Q: What does r2SCAN meta-GGA give for the CsCl-type IrAl(110) / 7.9 C atoms per nm² / CsCl-type IrAl(110) junction (listed from the bottom up, close-packed rows parallel) (remark: an idealized interface; a lower structure may exist)?
A: The Q_Bader/A of the C is -5.4 e/nm².